Simulation summary

compound, symmetry, system, functional, result
Re3Ir, I4/mmm, "(100) surface, 3.9 Å film", PBEsol, surface energy γ 3.8 J m-2
antifluorite Li2Se, Fm-3m, "arsenic on the selenium site (AsSe), site fraction 1/16", SevenNet-l3i5 (machine-learned potential), substitutional energy 2.2 eV
NbSiC2, P6_3mc, -, LDA, unit-cell edge length a 3.163 Å; lattice parameter c 11.01 Å; D_calc 5.051 g/cm^3; average nearest-neighbor distance 1.941 Å; minimum atomic pair distance r_min 1.904 Å
L10 PdHg, -, "neutral mercury vacancy (VHg), 32-atom simulation cell", LDA, mean density of states in a window of roughly ±0.4 eV centred on E_F 0.284 states/eV per atom
Sc3In3Y2N8, Pm, -, optB88-vdW, CBM effective mass 0.22 m₀
(11-20)-oriented Na6SiTe surface, P-6m2, film thickness 10.6 Å, LDA, electron affinity χ 2.7 eV
BeZn2S2Se, Imm2, -, MACE-MPA-0 (machine-learned potential), atomic volume 19 Å3/atom
SnGe3, P3m1, "neutral hydrogen interstitial defect (H_i), 32-atom simulation cell", PBE, calculated energy gap between occupied and unoccupied states 0.000 eV